| formula | theory | remark | dissociation enthalpy ΔH_diss at 298 K [kJ mol⁻¹] |
|---|---|---|---|
| gas-phase reaction Al2(N(CH3)2)6 → 2 Al(N(CH3)2)3 | optB88-vdW//PBE0-D3(BJ) | not checked against measurements | 188.3 |